DFT results

## rhombohedral LaAs$_2$FeO$_6$ (R3, #146), on the lattice of LaSb2FeO6
HSE06 hybrid DFT results
calculated band gap: 2.9 eV

## trigonal SnSi$_3$C$_4$ (P3m1, #156)
GW (G₀W₀@PBE) results
calculated band gap: 1.7 eV

## tetragonal CaSrTi$_2$O$_6$ (P4/mmm, #123)
PBE0 results
calculated band gap: 4.0 eV

## Hf3TiO8 (I-42m)
GW (G₀W₀@PBE) results
calculated band gap: 5.3 eV